Calculated properties

crystal & system & method & remark & net Ir growth per cycle (400 °C) [atoms/nm²] \\
\hline
thermal ALD of Ir on Ir(211) from Ir(acac)(CO)2, then B2H6 & doses: 10 Pa for 2 s then 100 Pa for 10 s, with 5 s purges, acac: acetylacetonate & a mean-field microkinetic model on rev-vdW-DF2 (worse than guessing on published processes) & this model missed its lab check; every site acts as a step edge in the model; the precursor already loosens a ligand as it lands; the model has no sink for the precursor's carbon, so any that stays limits growth; saturation is unsure, as dense layers rebuild the surface; no growth of Ir, with solid B favoured; that may be false, as this functional puts deposition too far uphill & 0.011 \\